crystal  symmetry  method  result
MnSn₂SbSe₅  Cmc2₁, No. 36  r2SCAN+rVV10  me* along c 0.32 m₀; effective electron mass in the b direction 0.58 m₀; effective electron mass in the a direction 0.67 m₀
Sr2SiTe2Se2  P21/m  r2SCAN+rVV10  me* along c 0.19 m₀; effective electron mass in the b direction 1.1 m₀; conduction-band effective mass along the bc-plane normal 1.6 m₀
CsHfCl₅  Immm, No. 71  r2SCAN+rVV10  effective electron mass in the a direction 0.66 m₀; me* along c 2.5 m₀; effective electron mass in the b direction 5.0 m₀
Fr₃KF₄  Cmmm, No. 65  DFT-r2SCAN  me* along c 0.36 m₀; effective electron mass in the b direction 0.37 m₀; effective electron mass in the a direction 0.40 m₀
Cs₂CuAuBr₂Cl₄  I4/mmm, No. 139  r2SCAN+rVV10  electron eff. mass (ab plane) 0.25 m₀
Fr₂VCl₆  I4/mmm, No. 139  r2SCAN+U+rVV10  electron eff. mass (ab plane) 2.8 m₀; me* along c 5.2 m₀
Tl2PrScTe4  P2/m  r2SCAN+rVV10  effective electron mass in the a direction 0.39 m₀; effective electron mass in the b direction 0.62 m₀
K₃VO₃Se  P2₁/m, No. 11  DFT-r2SCAN  effective electron mass in the b direction 4.8 m₀; effective mass mn* for electrons 6° away from the a axis 6.7 m₀; electron effective mass in a direction tilted 6 degrees from the perpendicular to the ab plane 12 m₀